[DFT (r2SCAN)] Cs2BaCd2Se4 (space group C2/m), +1.2% strain applied along the [100] axis: ΔE vs. the undeformed cell = 0.636 meV/atom, uniaxial stress σ (positive in tension) = 0.468 GPa
[AM05] In2BNP2 (space group Cm): density of states within about 0.2 eV of the Fermi energy = 0.050 states/eV per atom